isolated neutral Ti–In atom pair, lowest-energy state found, μ > 0 for In(δ+) polarity
functional: scalar-relativistic r2SCAN
dipole moment at R = 1.2 Å: -1.47 D
dipole moment at R = 1.3 Å: -1.86 D
dipole moment at R = 1.4 Å: -2.03 D
dipole moment at R = 1.5 Å: -2.00 D
dipole moment at R = 1.6 Å: -2.48 D
dipole moment at R = 1.8 Å: -1.54 D

clean C54-TiSi₂(001), MoCl5 adsorbed on a full inhibitor layer of butylphosphonic acid (bound by BuPO3H2 → PC4H10O3* + H*; 3.8 per nm²), less one molecule per cell,, slab cell with a surface area of 1.57 nm²
functional: rev-vdW-DF2//r2SCAN+rVV10
remark: not checked against measurements; includes a rearrangement of the surface; the adsorbed precursor is ionized, so this holds only at about one per cell; the slab has a lower form
molecular E_ads, negative for exothermic adsorption: -1.83 eV

the aqueous equilibrium [Fe(H2O)6]³⁺ + NH2OH ⇌ [Fe(NH2OH)(H2O)5]³⁺ + H2O, ligand, in any protonation state: hydroxylamine
functional: PBE0-D3(BJ)/SMD//B3LYP-D4 with 12 explicit outer waters
remark: the same calculation in ωB97M-V/SMD missed its lab check; the method's mean absolute error on like measurements is 2.2 log units
log10 of the stability constant at 25 °C: 6.6

ordered In₀.₇₅Al₀.₂₅As (P-43m, no. 215), Ta_In center, atomically ordered alloy
functional: r2SCAN+rVV10
QTAIM charge of the Ta atom with the defect in the +2 charge state: 1.59 e
QTAIM charge of the Ta atom with the defect in the +1 charge state: 1.46 e
QTAIM charge of the Ta atom with the defect in the 0 charge state: 1.29 e

reaction Ru(acac)3(g) → Ru(s) + 27/4 C(s) + 3 CO2(g) + 21/4 CH4(g), acac: acetylacetonate
functional: optB88-vdW//rev-vdW-DF2
remark: this method missed its lab check, putting depositions too far uphill
reaction energy (electronic): -4.30 eV
reaction free energy at 200 °C with each gas at 1 bar: -9.30 eV
reaction free energy at 300 °C with each gas at 1 bar: -10.24 eV
reaction free energy at 400 °C with each gas at 1 bar: -11.15 eV

five-coordinate site of α-AlF₃(01-12), reaction Al* + PMe3(g) → Al(PMe3)* at a top Al atom (originally bonded to 5 F), A = 1.92 nm² per surface cell
functional: r2SCAN+rVV10
remark: not checked against measurements
ΔE_rxn for the ligand-uptake step: -2.17 eV

HfF₄(100) surface, ligand transfer F* + AlCl(CH3)2 → CH3* + AlFCl(CH3), which hands CH3 to a top Hf atom (originally bonded to 6 F), A = 1.52 nm² per surface cell
functional: rev-vdW-DF2//r2SCAN+rVV10
remark: r2SCAN+rVV10 missed its lab check on barriers; a higher saddle may lie on the way; a lower path may exist; the barrier may be largely the molecule's release from another site
activation energy from the adsorbed state: 1.17 eV
transition state energy with respect to the separated reactants: -0.28 eV
reverse activation energy from the adsorbed products: 0.87 eV
overall energy barrier, desorption included (largest energy rise from any state to any later state): 1.82 eV

amorphous oxide with a metal composition of In:Ga:Zn = 3:1:2, O atom (bonded to 3 In and 1 Zn; 3.26 Å from the defect) at interstitial H (charge -1; as a hydroxyl; nearest metals In at 2.4 Å, In at 2.5 Å, Ga at 2.6 Å, Zn at 2.7 Å and Zn at 2.8 Å)
functional: HSE06 on r2SCAN geometries
remark: such values missed their lab check; a learned potential made the glass; metals trap two of the electrons, and in HSE06 such forms are almost never as stable as charge +1
¹⁷O QCC (C_Q): -1.84 MHz

clean TiN(100) surface, Ga atom (bonded to 3 C, and to N of the surface) of intact adsorbed GaEt3, adsorption density 0.86 nm⁻²
functional: RPBE ΔSCF on r2SCAN+rVV10 geometries
remark: its lab check passed, but had no case like this; its calibration, in a metal, may not carry over; the hole is probably overscreened in this small cell
Ga 2p3/2 binding energy (referenced to the Fermi level, calibrated to one measured line): 1117.20 eV

amorphous oxide with a metal composition of In:Ga:Zn = 3:1:1, O atom (neighbours In at 2.05 Å (which has 5 O), In at 2.11 Å (4 O), In at 2.13 Å (5 O); 3.69 Å from the defect) at an O vacancy holding one H (charge 0; as H on metal; the missing O was bonded to 3 In; nearest metals In at 1.9 Å, In at 2.1 Å, In at 2.5 Å, Zn at 2.6 Å and In at 3.6 Å)
functional: LAK on r2SCAN geometries
remark: a learned potential made the glass; this form is never the stable one in HSE06
local s spin magnetization inside the PAW sphere: 0.003 electrons
p component of the local spin magnetization in the PAW sphere: 0.050 electrons

product complex of the gas-phase reaction MoH2Cp2 + Si(OSiH3)3 → MoHCp2 + SiH(OSiH3)3, doublet; second reactant: a molecular model of an E′ centre, which is a threefold Si with an unpaired electron; surface modeled: silica
functional: PBE0-D3(BJ)//ωB97X-D3(BJ)
remark: not checked against measurements
H_rel (298 K, separated reactants as zero): -147.3 kJ/mol

cobalt disilicide (Fm-3m, no. 225), Znᵢ center
functional: r²SCAN
relaxation volume V_rel calculated with a supercell of 192 lattice sites: 9.5 Å^3
distance from the point-defect atom to the closest silicon atom: 2.48 Å
net atomic charge of the Zn defect atom from Bader analysis: 0.45 e